Calculated properties

[BEEF-vdW] monoclinic TaCoTe₂ in No. 14, two-dimensional crystal, 1-layer: work function = 4.61 eV
[SOGGA11] orthorhombic magnesium tin nitride (MgSnN₂) in No. 33, Sn-site vanadium, substitution level 1/8: substitution energy = -1.50 eV
[r²SCAN] monoclinic RhPt₈Pd₂ in No. 12, (001)-oriented surface, 5.9 Å thick film: mean distance to the nearest neighbour = 2.647 Å, distance between the film's outermost nuclei = 4.984 Å, shortest distance between two atoms = 2.553 Å
[PBEsol] tetragonal PdNiGe in No. 129, Bi_Pd, substitution level 1/8: density of states within about 0.4 eV of the Fermi level = 0.409 states/eV per atom
[BEEF-vdW] hexagonal HfCu₂Al in No. 194, (10-10)-oriented surface, 7.2 Å thick film: work function = 4.19 eV
[EAM (force field)] tetragonal Fe₂PtPdNi₂ in No. 123, (110)-oriented surface, 11.1 Å thick film: surface energy = 2.02 J/m2
[HSE06] Au2ZnAt4 in P-42m: calculated widest gap near the Fermi level = 0.985 eV, calculated gap between filled and empty levels = 0.985 eV
[LDA] MoCr4Pt in F-43m, Mn substituting for Cr, 1 in 16 (remark: doubtful: it includes the strain energy of another functional's geometry): substitution energy = -0.28 eV
[r²SCAN] AgCu₂Sn₄, thin film exposing the (10-11) face, slab thickness of about 7 Å, indexed in the ordered cell, Sn atoms nearest the surface replaced with In (remark: doubtful): density of states within about 0.2 eV of the Fermi level = 0.512 states/eV per atom
[r²SCAN] tetragonal Zr₄PtSi in No. 124: formation energy = -0.80 eV/atom
[HSE06] rhombohedral Au₄In₂Sb in No. 166, (0001)-oriented surface, 13.2 Å thick film: work function = 4.39 eV
[PBEsol] Al2Ti2GeO9 in C2/m, H substituting for O (site 3 of 7), 1 in 18 (remark: doubtful): net spin moment of the cell = 0.500 μB, largest spin moment on one atom = 0.132 μB
[PBEsol] monoclinic Fr₂GeAs₂ in No. 15, neutral Liᵢ, vs. pure elements, 30 atoms/cell: formation energy = 0.24 eV
[r²SCAN] trigonal Sr₂MgNiIn₆ in No. 164, (10-10)-oriented surface, 12.0 Å thick film (remark: doubtful): density of states within about 0.2 eV of the Fermi level = 0.529 states/eV per atom
[HSE06] Co2ZnGe in P4/mmm, (110) surface, 10.0 Å film: work function = 4.72 eV
[r²SCAN] tetragonal Sc₂TiSnN in No. 123, P_N, substitution level 1/6: lattice constant a = 4.558 Å, lattice constant c = 4.189 Å, mean distance from the doped site to its 6 nearest neighbours = 2.384 Å, change in volume per atom = 4.634 %